{"compound": "gaseous Si(NEt2)2", "system": "name: bis(diethylamido)silicon", "method": "G0W0@ωB97X-D3(BJ)//ωB97X-D3(BJ)", "remark": "not checked against measurements", "binding energy of occupied level 20 counted down from the HOMO, degenerate levels counted once [eV]": 20.9, "binding energy of occupied level 21 counted down from the HOMO, degenerate levels counted once [eV]": 23.1, "binding energy of occupied level 22 counted down from the HOMO, degenerate levels counted once [eV]": 24.2, "binding energy of occupied level 23 counted down from the HOMO, degenerate levels counted once [eV]": 27.5}
{"compound": "gaseous ZnH(NiPr2)", "system": "name: (diisopropylamido)hydridozinc", "method": "G0W0@ωB97X-D3(BJ)//ωB97X-D3(BJ)", "remark": "not checked against measurements", "binding energy of occupied level 20 counted down from the HOMO, degenerate levels counted once [eV]": 18.5, "binding energy of occupied level 21 counted down from the HOMO, degenerate levels counted once [eV]": 19.4, "binding energy of occupied level 22 counted down from the HOMO, degenerate levels counted once [eV]": 22.3, "binding energy of occupied level 23 counted down from the HOMO, degenerate levels counted once [eV]": 22.9, "binding energy of occupied level 24 counted down from the HOMO, degenerate levels counted once [eV]": 24.9, "binding energy of occupied level 25 counted down from the HOMO, degenerate levels counted once [eV]": 27.2}
{"compound": "gaseous SbCl3(NMe3)", "system": "name: trichloro(trimethylamine)antimony", "method": "G0W0@ωB97X-D3(BJ)//ωB97X-D3(BJ)", "remark": "not checked against measurements", "binding energy of occupied level 20 counted down from the HOMO, degenerate levels counted once [eV]": 25.3, "binding energy of occupied level 21 counted down from the HOMO, degenerate levels counted once [eV]": 29.6}
{"compound": "gaseous SnCl2(thf)", "system": "name: dichloro(tetrahydrofuran)tin", "method": "G0W0@ωB97X-D3(BJ)//ωB97X-D3(BJ)", "remark": "not checked against measurements", "binding energy of occupied level 20 counted down from the HOMO, degenerate levels counted once [eV]": 24.5, "binding energy of occupied level 21 counted down from the HOMO, degenerate levels counted once [eV]": 25.8, "binding energy of occupied level 22 counted down from the HOMO, degenerate levels counted once [eV]": 32.9}
{"compound": "gaseous GeF4(py)", "system": "name: tetrafluoro(pyridine)germanium", "method": "G0W0@ωB97X-D3(BJ)//ωB97X-D3(BJ)", "remark": "not checked against measurements", "binding energy of occupied level 20 counted down from the HOMO, degenerate levels counted once [eV]": 22.0, "binding energy of occupied level 21 counted down from the HOMO, degenerate levels counted once [eV]": 25.6, "binding energy of occupied level 22 counted down from the HOMO, degenerate levels counted once [eV]": 26.6, "binding energy of occupied level 23 counted down from the HOMO, degenerate levels counted once [eV]": 30.8, "binding energy of occupied level 24 counted down from the HOMO, degenerate levels counted once [eV]": 35.2, "binding energy of occupied level 25 counted down from the HOMO, degenerate levels counted once [eV]": 36.0}